crystal & symmetry & experiment & functional & formation energy [eV/atom] \\
\hline
C$_{4}$NbZr$_{3}$ & R$\bar{3}$m & - & r²SCAN & -0.92 \\
Cu$_{3}$O$_{4}$V & C2/c & - & r²SCAN & -1.36 \\
Ba$_{2}$MgPt$_{2}$Zn & P$\bar{4}$m2 & - & r²SCAN & -0.72 \\
CaYAlHfO6 & P-1 & - & r²SCAN & -3.60 \\
S$_{18}$Zn$_{19}$ & P$\bar{4}$m2 & - & r²SCAN & -0.93 \\
CuGaIrTa & F$\bar{4}$3m & - & r²SCAN & -0.38 \\
IrRu$_{3}$Te$_{8}$ & P2/m & - & r²SCAN & -0.35 \\
YPd & Pnma & YPd (phase not stated): formation enthalpy -0.984 eV/atom (298 K, high temperature calorimetry) & r²SCAN & -0.92 \\
CaTh(PO4)2 & P21 & - & r²SCAN & -3.20 \\
Ni$_{9}$O$_{14}$ & P$\bar{1}$ & - & r2SCAN+U & -0.90 \\
Al$_{4}$O$_{12}$Si$_{3}$ & P2$_{1}$2$_{1}$2 & - & r²SCAN & -3.10 \\
InScSe$_{2}$ & R3m & - & r2SCAN+rVV10 & -1.35 \\